Computed values

HSE06 predicts that Pt substituting for Au in Mg4La2PdAu (Amm2) (1 in 4) has a DOS within ~0.4 eV of E<sub>F</sub> of 0.479 states/eV per atom.

MGGAC predicts that NbVGe2Sb2 (P4mm) has a DOS within ~0.4 eV of E<sub>F</sub> of 0.257 states/eV per atom.

optB88-vdW predicts that the (001) surface of ZrPdIn2 (Cmcm) (6.9 Å film) (remark: doubtful: it includes the strain energy of another functional's geometry) has a surface energy per unit area of 1.39 J/m^2.

Measurements on ZrN (Fm-3m) find a work function of 3.9 eV. GGA-PBEsol gives the (110) rock-salt zirconium(III) nitride surface (Fm-3m) (d<sub>slab</sub> = 9.7 Å) an E<sub>vac</sub> − E<sub>F</sub> of 2.71 eV.